| crystal | symmetry | system | method | result |
|---|---|---|---|---|
| YNb4Se8 | P63/mmc | - | r²SCAN+rVV10 | density 6.08 g/cm³; energy above competing phases -5 meV/atom; cohesive energy 5.36 eV/atom; states at Fermi level 0.30 per eV per atom |
| RbNaNi2Ir2AlSi3 | P4mm | - | r²SCAN+rVV10 | shear modulus 27 GPa; Young's modulus 68 GPa |
| GaTh2Hf3N3 | Cmcm | - | r2SCAN | formation energy -1.37 eV/atom |
| Ag$_2$HgSnSe$_2$S$_2$ | C2 | neutral Ag vacancy, at the Ag-rich extreme | r²SCAN+rVV10 | formation energy 0.59 eV |
| Mg$_2$SnSe$_2$I$_2$ | R$\bar{3}$m | - | G0W0@r²SCAN (with r²SCAN's spin-orbit coupling added) | calculated least direct gap by G0W0 with spin-orbit coupling 2.15 eV; calculated excess of the least direct gap over the band gap by G0W0 with spin-orbit coupling 0.02 eV |
| Hf2CP | P63/mmc | - | r2SCAN | density 10.95 g/cm³; energy above competing phases 25 meV/atom; cohesive energy 7.17 eV/atom; states at Fermi level 0.37 per eV per atom |
| Ac$_3$Os$_4$Ge$_{13}$ | I$\bar{4}$m2 | - | r2SCAN | volume 20.4 Å³/atom |
| Mg$_5$Mn$_2$Fe$_3$H$_{20}$ | R3 | - | r2SCAN | volume 7.4 Å³/atom |
| Sr$_{11}$PdTa$_8$O$_{32}$ | P2 | - | HSE06 | volume 15.1 Å³/atom |
| K$_2$BeC$_6$H$_3$ | P$\bar{3}$c1 | - | r²SCAN+rVV10 | volume 12.7 Å³/atom |
| (112) K$_4$Ba(CN$_2$)$_2$S surface | I4/mmm | - | r2SCAN | ionization energy 3.72 eV |
| (0001) Gd$_2$NH surface | R$\bar{3}$m | same facet, different termination | r2SCAN | surface energy 0.67 J/m2 |
| thoreaulite (SnTa$_2$O$_6$) | - | - | HSE06 | calculated least direct gap 3.09 eV; calculated band gap with spin-orbit coupling 3.03 eV |
| Zr$_7$WN$_8$ | Fm$\bar{3}$m | - | r2SCAN | net magnetic moment 0.00 μB/atom |
| Ag$_4$Cd$_2$Al$_3$ | R3m | - | r2SCAN | shear modulus 38 GPa; Young's modulus 101 GPa |
| TaMnAl6 | P4/mmm | - | r2SCAN | bulk modulus 123 GPa |